* PbPu(AsO$_{4}$)$_{2}$ in #12: r2SCAN energy above the convex hull 46 meV atom⁻¹, atomisation energy per atom 4.77 eV/atom, density 6.28 g/cm^3, SOC-corrected formation energy -1.877 eV/atom